[PBEsol] Cd3HgSn4S4 in Cm, No. 8: mean separation ⟨d⟩ between mercury and its 6 closest neighbors = 2.996 Å, mean separation ⟨d⟩ between cadmium and its 6 closest neighbors = 2.966 Å